First-principles data

Task: estimate the DFT (r2SCAN) result for antiperovskite Sc3InN (Pm-3m).
Answer: mean density of states in a window of roughly ±0.2 eV centred on E_F 0.475 states/eV per atom, G_H 89.45 GPa, modulus of elasticity (Hill average) 212.4 GPa, C11 227.5 GPa, C12 56.16 GPa and C44 92.06 GPa

Q: What does rMS-RPBEl give for MnRh2In (P4/mmm) (+2% biaxial strain in the (001) plane)?
A: The calculated bandgap energy is 0.00 eV.

Q: What does DFT (PBEsol) give for Li7Nb12O24 (P-1)?
A: The V/N is 10.8 Å³ per atom.

Q: What does HSE06+D3(BJ) give for C9H8INO2S (P-1) (at 3 GPa)?
A: The lowest zone-centre optic mode frequency (negative when imaginary) is 50.58 1/cm.

Q: What does MACE-MPA-0 (machine-learned potential) give for Co4PdNi (P-6m2)?
A: The lowest zone-centre optic mode frequency (negative when imaginary) is 70.70 1/cm.

Task: estimate the DFT (r2SCAN) result for ZrPdCuTl (F-43m).
Answer: mean density of states in a window of roughly ±0.2 eV centred on E_F 0.360 states/eV per atom and average Fermi velocity 5.220 10⁵ m/s

Q: What does DFT-LDA give for SrAu2Ga2 (Fddd) (on the lattice of SrRh2Ga2)?
A: The mean density of states in a window of roughly ±0.2 eV centred on E_F is 0.468 states/eV per atom.

Task: estimate the DFT (r2SCAN) result for YScSn6 (P4/mmm).
Answer: density 6.983 g/cm^3, average nearest-neighbor distance ⟨d_NN⟩ 3.247 Å, a 4.671 Å, unit-cell parameter c 9.222 Å and average Sn-site bond length (12 nearest neighbors) 3.289 Å

Q: What does DFT (PBEsol) give for Os2Sb2TeS (P-1) (-1.2% uniaxial strain along [010])?
A: The reciprocal of the direction-averaged inverse hole effective mass is 0.664 m0, the strain energy is 1.940 meV atom⁻¹ and the σ (uniaxial, tension positive) is -2.551 GPa.

Task: estimate the MACE-MPA-0 (machine-learned potential) result for Hf4CdC2As (P-6m2).
Answer: C44 69.07 GPa, Poisson's ratio from the Hill-averaged bulk and shear moduli 0.271, longitudinal wave velocity of the polycrystalline aggregate 4.389 km s⁻¹, polycrystalline transverse sound velocity 2.459 km s⁻¹ and elastic Debye temperature θ_D 318.1 K

Task: estimate the TASK result for CsLaS2 (R-3m).
Answer: electron effective mass m* 0.73 m0

Task: estimate the DFT (r2SCAN) result for PtPd3Ge4 (Pm).
Answer: V/N 16.2 Å³ per atom

Q: What does hybrid DFT (HSE06) give for Pb2MgSnS4 (Pmm2) (remark: doubtful: it includes the strain energy of another functional's geometry)?
A: The ΔH_f is -0.68 eV/atom.

Task: estimate the PBEsol+SOC result for MoFe2Pt3 (P4/mmm) (-2.4% biaxial strain in the (001) plane).
Answer: magnetic moment per atom 1.04 μB per atom

Q: What does DFT (r2SCAN) give for Ni3Ag6InSb (Cm)?
A: The a is 8.650 Å, the b is 4.064 Å, the unit-cell parameter c is 10.63 Å, the density is 9.895 g/cm^3, the average nearest-neighbor distance ⟨d_NN⟩ is 2.735 Å and the conventional unit cell angle β is 107.9 °.

Task: estimate the r²SCAN-L result for Cu6In2SnSb (P-6m2).
Answer: mean density of states in a window of roughly ±0.2 eV centred on E_F 0.339 states/eV per atom